Computed values

Crystal & System & Functional & Mean surface-adsorbate S-Ru bond length [angstrom] & Bader charge of the largest adsorbed moiety of a molecule, averaged over the molecules [e] & Change in cell dipole moment relative to the uninhibited surface, positive with the positive end outward [e Å] \\
\hline
Ru(0001), with a quarter layer of O in hcp hollows (2×2) & inhibitor layer of butanethiol (bound by BuSH → C4H9S* + ½ H2), 1.76 nm² cell, 0.6 molecules per nm² & r2SCAN+rVV10 & 2.45 & -0.12 & 0.59 \\